Computed values

Cu₂GeSeTe₂ (No. 44), (100) surface, 8.5 Å slab
functional: HSE06
work function φ: 5.17 eV